DFT results

According to HISS, a silver-for-silicon substitution in alpha-quartz silica (P3₂21) (net spin 1 μB at charge -2 and 0 μB at charge -3, in a metastable form at charge -2) (remark: an unsure charge correction; one vibration describes it poorly; such barriers missed their lab check, and real ones can be far lower) has a classical capture barrier from the configuration-coordinate curves (electron capture at charge -2) of 0.37 eV and a Marcus capture barrier (electron capture at charge -2) of 0.06 eV.

At the rev-vdW-DF2 level, Pt in place of one Si atom 2.3 Å below the Mo/Si-terminated tetragonal MoSi2(110) surface (remark: this method missed its lab check on pure metals) shows a substitution energy (Pt taken from solid Pt, Si returned to solid Si) of 1.95 eV and a segregation energy (from the like site 4.5 Å deep, negative if this site is favored) of -0.28 eV.

At the r2SCAN+rVV10 level, EtSH adsorbed on bare α-Al2O3(1-102) (coverage 0.82 per nm², intact) (remark: at best metastable, as a reacted form is lower in r2SCAN+rVV10) shows a net Bader charge on the adsorbate of -0.04 e and a vacuum level shift on adsorption of -0.60 eV.

At the r2SCAN+rVV10 level, the reaction O-H* + GeBr4 → O-GeBr3* + HBr (first ligand exchange) on hydroxylated monoclinic HfO₂(-111) surface bearing 2.3 terminal OH and 2.3 bridging OH per nm² (1.31 nm² cell) (remark: other bonds change too) shows a highest occupied level of the slab (after the step, with any gaseous product gone, relative to vacuum) of -7.09 eV, a lowest unoccupied level of the slab (after the step, with any gaseous product gone, relative to vacuum) of -3.49 eV and a change in the cell's outward dipole (after the step, with any gaseous product gone, from the surface before the step) of -0.08 e Å.

At the rev-vdW-DF2 level, the step HCHO* → CH₂* + O* on DMBD-precovered Ru(0001) (1.3 DMBD/nm²) (1.59 nm² cell, dmbd: 2,3-dimethylbutadiene) shows a C-O distance in the transition state (breaking bond) of 2.07 Å, a magnitude of the transition state's imaginary frequency (rigid slab) of 412 cm-1, a net Bader charge on the adsorbate in the transition state of -0.91 e and a zero-point correction to the forward barrier of -0.08 eV.

At the LAK on r2SCAN geometries level, an O atom (bonded to 2 In and 1 Zn; 2.82 Å from the defect) at an O vacancy with one H 3.3 Å away (charge -1; as H on metal; the missing O was bonded to 2 Ga and 1 Zn; the metals nearest to the vacant site are Ga at 1.6 Å, In at 2.0 Å, Ga at 2.2 Å, Zn at 3.3 Å and In at 3.7 Å) in In-Ga-Zn oxide (amorphous, 10:1:1 metal atomic ratio) (remark: such values missed their lab check; a learned potential made the glass; it may ionize in a larger cell; metals trap two of the electrons, and in HSE06 such forms are almost never as stable as charge +1; includes a lasting rearrangement of the glass) shows a quadrupole coupling C_Q of ¹⁷O of -3.13 MHz.

At the PBEsol on HSE06 geometries level, an aluminum-for-zirconium substitution paired with a scandium-for-hafnium substitution in HZO (Pc) (polar orthorhombic phase, Hf and Zr in alternate (001) planes, charge -1, spin 1/2, about C1 symmetry, nucleus: Zr with 7 O at 2.01 to 2.41 Å, 2.41 Å from the atom with the most spin) (remark: this charge is never the stable one) shows a quadrupole coupling eQVzz/h of ⁹¹Zr of -31.4 MHz and a net spin on the atom (in its Voronoi cell) of -0.009 electrons.

According to HISS, Sr on Al's site in wurtzite AlN (P63mc) (net spin 1 μB at charge 0 and 0 μB at charge -1) has a mass-weighted displacement ΔQ between the charge states (0/-1) of 2.08 amu^½ Å and a largest displacement of an atom between the charge states (0/-1) of 0.16 Å.

At the PBEsol on rescaled r2SCAN geometries level, interstitial sulfur in tungsten disilicide (I4/mmm) (most stable site, S next to 6 Si and 2 W, S taken from S2 gas) (remark: not checked against measurements) shows a solution energy (without zero-point energy) of 5.75 eV and a solution energy (with zero-point energy from r2SCAN) of 5.81 eV.

According to DFT-r2SCAN, B on Mg's site in MgO (Fm-3m) (charge +1, C3v symmetry, local vibrational mode: the highest of 3, 2-fold degenerate) (remark: its lab check passed, but had no case like this) has a harmonic wavenumber of 1143 cm-1 and a harmonic wavenumber (¹⁰B in place of ¹¹B at the defect's B) of 1184 cm-1.

According to optB88-vdW//rev-vdW-DF2, the reaction HCOOH* → COOH* + H* on Rh(211) precovered with 2.8 CH2CHCH2 per nm² (1.07 nm² cell) (remark: the same calculation in rev-vdW-DF2 missed its lab check on clean surfaces' barriers; the layer rearranges into a higher form than its reference, and a lower one may exist; any barrier to entering the layer is left out) has an energy of the transition state relative to the gas-phase reactant of -0.30 eV.

According to RPBE, vacant O site near the boundary between non-crystalline La₂O₃ and non-crystalline HfO₂ (0.5 Å into the amorphous La2O3 from interface 1, total charge 0, reaction: the O vacancy + H2 → 2 H on its cations) (remark: one path at one site in one model; the H2 is bound to the site; a doubtful saddle; no saddle lies above both ends; not checked against measurements) has an energy of the transition state relative to the neutral site alone and H2 in the gas of 0.71 eV.